Computed values

amorphous InGaZnO4 with 6.9×10¹⁴ OH/cm², reaction O-H* + O-ZnEt* → (O)2Zn* + C2H6 (later ligand exchange; following O-H* + ZnEt2 → O-ZnEt* + C2H6; the grafted Zn is bonded to two O of the surface), cell cross-section 1.16 nm² parallel to the surface by transition-state theory on RPBE//r2SCAN+rVV10 (remark: r2SCAN+rVV10 missed its lab check on barriers; a higher saddle may lie on the way; may be largely strain; one patch of a glass that a learned potential made) => log10 of k in 1/s for the activated step at a temperature of 100 °C -9.2, log10 of k in 1/s for the activated step at a temperature of 200 °C -4.6, log10 of k in 1/s for the activated step at a temperature of 300 °C -1.6, log10 of k in 1/s for the activated step at a temperature of 400 °C 0.5